crystal & method & remark & result \\
\hline
CaO(110)–Mo(110) interface & r2SCAN+rVV10 with HSE06 band edges & - & n-SBH 1.63 eV \\
Ba$_{2}$BiSbO$_{6}$(11$\bar{2}$0) [R$\bar{3}$] contacted by PtAl(110) [P2$_{1}$3] & r2SCAN+rVV10 with HSE06 band edges & this method failed a lab check: a barrier's change between two metals on one substrate & n-SBH 0.970 eV; p-SBH 1.73 eV \\
Bi$_{2}$TeO$_{5}$(100) [Aem2] contacted by YSi(001) [Cmcm] & r2SCAN+rVV10 with HSE06 band edges & this method failed a lab check: a barrier's change between two metals on one substrate & n-SBH 0.162 eV; p-SBH 2.93 eV \\
single-layer phosphorene in contact with Mo(111) & r2SCAN+rVV10 with HSE06 band edges & the sheet didn't stay whole; this method failed a lab check: a barrier's change between two contacts, against spectra & n-SBH 0.802 eV; p-SBH 0.715 eV \\
NiGa–ZnSe(001) interface & r2SCAN with HSE06 band edges & this method failed a lab check: a barrier's change between two contacts on one III–V crystal; this method failed a lab check: a barrier's change between two nitrides or other such compounds on Si or Ge & n-SBH 0.904 eV; p-SBH 1.39 eV \\
Al$_{2}$O$_{3}$(0001) [R$\bar{3}$c] contacted by Co$_{2}$FeAl(111) [Fm$\bar{3}$m] & r2SCAN+rVV10 with HSE06 band edges & this method failed a lab check: a barrier's change between two metals on one substrate & n-SBH 4.46 eV; p-SBH 3.74 eV \\
Sc$_{2}$O$_{3}$(110) [Ia$\bar{3}$] contacted by NiSi(001) [Pnma] & r2SCAN+rVV10 with HSE06 band edges & this method failed a lab check: a barrier's change between two metals on one substrate & n-SBH 1.40 eV; p-SBH 4.28 eV \\
Ru(0001) on Hf-ended SrHfO3(010) (orthorhombic perovskite structure) & r2SCAN+rVV10 with HSE06 band edges & - & n-SBH 2.55 eV \\